Computed values

Compound & Case & Theory & Remark & Ruthenium–oxygen bond length [Å] & Minimum Ru–Ru bond length [Å] & Longest Ru-Ru bond distance [Å] & Distance from surface Ru to the bonded Cl atom of the adsorbate [Å] \\
\hline
Ru(0001), with a quarter layer of O in hcp hollows (2×2) & surface Ru atom (bonded to O and 9 Ru, and to Cl of the adsorbate; 1.1 Å below the adsorbate-free surface's top heavy atom; one of 2 alike) beside reacted HCl (split into Cl (on Ru) and H (on Ru)), coverage 0.99 per nm² & r2SCAN+rVV10 & other products may be lower & 2.03 & 2.58 & 2.86 & 2.50 \\